According to HISS, a C dopant on an O site paired with the H interstitial in monoclinic HfO2 [P2_1/c] (O sublattice position coordinated by 4 Hf atoms, mean separation 2.20 Å, total spin magnetization 1 μB (charge state -2), 0 μB (charge state -3)) (remark: one charge is never the lowest (negative U); the pair isn't bound at some charges) has a mass-weighted lattice relaxation ΔQ between the -2 and -3 charge states of 2.54 amu^½ Å and a ΔR_max between charge states -2 and -3 of 0.10 Å.